Computed values

Q: What does r²SCAN+rVV10 with HSE06 band edges give for orthorhombic CaZrO3 (100)/tetragonal CuGaSe2 (110)?
A: The VBM of CaZrO3 relative to CuGaSe2 is -3.08 eV and the CBM of CaZrO3 relative to CuGaSe2 is 1.19 eV.

Q: What does r²SCAN+rVV10 give for a film of fcc Cu (110) on tetragonal MnIr (110)?
A: The work of separation per unit area is 3.60 J/m^2, the shortest nearest-neighbour distance across the interface is 2.38 Å and the work function of Cu minus that of MnIr is -0.381 eV.

Q: What does r²SCAN+rVV10 give for a film of orthorhombic AuSn4 (110) on scheelite ZrGeO4 (112)?
A: The shortest nearest-neighbour distance across the interface is 2.13 Å and the interfacial dipole is -1.23 eV.

Task: estimate the a dielectric-dependent hybrid+SOC result for the interface of LaGaO3 with KTaO3 grown on KTaO3(001) (remark: this method failed a lab check: barrier for electrons).
Answer: CBM of KTaO3 relative to LaGaO3 -1.75 eV

Q: What does r²SCAN+rVV10 give for a film of cubic Si (100) on hexagonal GaN (11-20)?
A: The work of separation per unit area is 2.26 J/m^2, the shortest nearest-neighbour distance across the interface is 1.79 Å and the interfacial dipole is 0.825 eV.

Task: estimate the r²SCAN+rVV10 result for Pm-3m ScPt(110) on Fm-3m SrS(100) (remark: this method failed a lab check: work of separation).
Answer: work of separation per unit area 0.813 J/m^2

Task: estimate the r²SCAN+rVV10 result for a film of hexagonal AlN (10-10) on hexagonal BN (0001).
Answer: work of separation per unit area 0.371 J/m^2, shortest nearest-neighbour distance across the interface 1.70 Å and interfacial dipole 0.264 eV

Task: estimate the r²SCAN+rVV10 result for Ti6AlSi (space group P-6m2) (partner: Cu(111), face: (0 0 1)).
Answer: interfacial adhesion work W_adh with Cu(111) at the r²SCAN+rVV10 level 3.84 J/m^2

Q: What does r²SCAN+rVV10 give for a film of NaCl-type LaBi (100) on fcc Cu (100), coincidence cell 2?
A: The work of separation per unit area is 1.68 J/m^2, the shortest nearest-neighbour distance across the interface is 2.66 Å and the work function of LaBi minus that of Cu is -0.816 eV.

Q: What does r²SCAN+rVV10 with HSE06 band edges give for zircon-type HfSiO4 (101)/palmierite-type Ba3P2O8 (01-15)?
A: The VBM of HfSiO4 relative to Ba3P2O8 is -0.0699 eV and the CBM of HfSiO4 relative to Ba3P2O8 is 0.162 eV.

Task: estimate the r²SCAN+rVV10 result for an Ag (111) coating on LiCl (001).
Answer: separation between the metal and substrate slabs 3.18 Å

Q: What does HSE06+SOC give for the interface of Hg0.3125Zn0.6875Se with ZnS0.375Te0.625 grown on Zn0.625Cd0.375Se(001)?
A: The CBM of ZnS0.375Te0.625 relative to Hg0.3125Zn0.6875Se is 0.994 eV, the VBM of Hg0.3125Zn0.6875Se relative to ZnS0.375Te0.625 is -0.368 eV, the calculated energy gap of Hg0.3125Zn0.6875Se is 1.28 eV and the calculated energy gap of ZnS0.375Te0.625 is 1.90 eV.